Crystal & System & Functional & ECN of Ba & d$_{mean}$(Ba), bond length [Å] & ECN of Hf & d$_{mean}$(Hf), bond length [Å] & ECN of O & d$_{mean}$(O), bond length [Å] \\
\hline
polar orthorhombic (Pca21) HfO2 with Ba on 3.12% of the cation sites and compensating vacancies on 1.56% of the O sites & (001) film at -2% biaxial strain, one quasi-random Hf31BaO63 cell & r2SCAN+rVV10 & 6.9 & 2.573 & 6.7 & 2.113 & 3.3 & 2.113 \\